Calculated properties

We ran ωB97M-V/SMD//B3LYP-D4 on the Si-N cleavage reaction in silicon nitride wet etching by aqueous HF₂⁻ (model cluster Si(NHSiH₃)₂(NH₂)-NHSiH₃) (with 3 extra explicit water molecules and 1 M etchant, via an associative route) (remark: this method missed its lab check; in ωB97M-V/SMD it lies below a neighboring minimum, so is no barrier from that side) and found that its Gibbs energy of the second transition state relative to the separated reactants (2 H transfers, 25 °C) is 43.1 kJ/mol.
We ran ωB97M-V/SMD//B3LYP-D4 on Si–N bond cleavage by F⁻ in the silicon nitride cluster model SiF₃-NHSiH₃ in aqueous solution (with 2 extra explicit water molecules and 1 M etchant, via an associative route) (remark: this method missed its lab check; in ωB97M-V/SMD it lies below a neighboring minimum, so is no barrier from that side) and found that its Gibbs energy of the second transition state relative to the separated reactants (Si-O forms, 25 °C) is -13.7 kJ/mol.
We ran ωB97M-V/C-PCM//B3LYP-D4 on H₃PO₄-assisted hydrolysis of the Si–O bond in Si(CH₃)F₂-OSiH₃ (a low-k organosilicate cluster model) in aqueous solution (with 3 extra explicit water molecules and 1 M etchant, via an associative route) (remark: this method missed its lab check; in ωB97M-V/SMD it lies below a neighboring minimum, so is no barrier from that side) and found that its Gibbs energy of the second transition state relative to the separated reactants (H transfer, 25 °C) is 62.7 kJ/mol.
We ran PBE0-D3(BJ)/SMD//B3LYP-D4 on oxalic-acid-induced cleavage of the Zn-O bond in the Zn(OH)(H₂O)₂-OZn(OH)(H₂O)₂ cluster model of an In, Ga, Zn or Sn oxide (e.g. IGZO or ITO), in aqueous solution (3 extra explicit H2O, [etchant] = 1 M, incoming ligand coordinates to the metal first) (remark: this method missed its lab check; no saddle was found, so a constrained structure stands in for it; includes the metal's uptake of water; the metal may hold too few waters; forms with a further bridge, which can be much lower, were left out) and found that its Gibbs energy of the second transition state relative to the separated reactants (Zn-O forms, 25 °C) is -77.7 kJ/mol.
When Ga-O bond breaking by NH₃(aq) in Ga₂O₃ modeled as a Ga(OH)₂(H₂O)-OGa(OH)₂(H₂O) cluster (3 extra explicit H2O, [etchant] = 1 M, incoming ligand coordinates to the metal first) is calculated with PBE0-D3(BJ)/SMD//B3LYP-D4 (remark: this method missed its lab check; includes the metal's uptake of water; the metal may hold too few waters; forms with a further bridge, which can be much lower, were left out), the Gibbs energy of the second transition state relative to the separated reactants (Ga-O breaks, 25 °C) is 0.1 kJ/mol.
We ran LC-ωPBE-D3(BJ)/SMD//B3LYP-D4 on Sc-O bond breaking by H₃PO₄(aq) in Sc₂O₃ modeled as a ScF₂(H₂O)-OSc(OH)₂(H₂O) cluster (3 extra explicit H2O, [etchant] = 1 M, incoming ligand coordinates to the metal first) (remark: this method missed its lab check; in ωB97M-V/SMD it lies below a neighboring minimum, so is no barrier from that side; includes the metal's uptake of water; the metal may hold too few waters; forms with a further bridge, which can be much lower, were left out) and found that its Gibbs energy of the second transition state relative to the separated reactants (H transfer, 25 °C) is -121.6 kJ/mol.
When Y–O bond rupture upon HF₂⁻ attack on the Y-silicate model compound Y(OH)₂(H₂O)-OSi(OH)₃ in aqueous media (3 extra explicit H2O, [etchant] = 1 M, incoming ligand coordinates to the metal first) is calculated with r2SCAN-D4/SMD//B3LYP-D4 (remark: this method missed its lab check; includes the metal's uptake of water; the metal may hold too few waters; forms with a further bridge, which can be much lower, were left out), the Gibbs energy of the second transition state relative to the separated reactants (Y-F forms, 25 °C) is -85.6 kJ/mol and the Gibbs energy of the third transition state relative to the separated reactants (Y-O breaks, 25 °C) is -85.9 kJ/mol.
When the reaction of the H₂PO₄⁻ anion with Sn(OH)₃–OSn(OH)₃ (model compound for SnO₂) that cleaves the Sn–O linkage in water (3 extra explicit H2O, [etchant] = 1 M, incoming ligand coordinates to the metal first) is calculated with ωB97M-V/C-PCM//B3LYP-D4 (remark: this method missed its lab check; no saddle was found, so a constrained structure stands in for it; includes the metal's uptake of water; the metal may hold too few waters; forms with a further bridge, which can be much lower, were left out), the Gibbs energy of the second transition state relative to the separated reactants (Sn-O breaks, 25 °C) is -99.0 kJ/mol.